Calculated properties

Ca2Os2Ge2C (C2/m, monoclinic) / PBEsol / formation enthalpy: -0.41 eV per atom
Ag2SnCl6 (R-3) / PBEsol / theoretical energy band gap: 1.61 eV
IrPtAl2 (P4/mmm) / PBEsol / second-order elastic constant C13: 175.1 GPa / second-order elastic constant C33: 306.6 GPa / second-order elastic constant C44: 105.0 GPa / Poisson's ratio (Voigt–Reuss–Hill average): 0.300 / vL (polycrystal): 5.254 km/s / S-wave velocity of the polycrystalline material: 2.808 km/s
Co2PtNiAl2 (P4mm, tetragonal) / PBEsol / second-order elastic constant C13: 180.8 GPa / second-order elastic constant C33: 244.3 GPa / second-order elastic constant C44: 152.1 GPa / largest atomic spin magnetic moment: 1.249 μB / Poisson's ratio (Voigt–Reuss–Hill average): 0.300 / vL (polycrystal): 5.760 km/s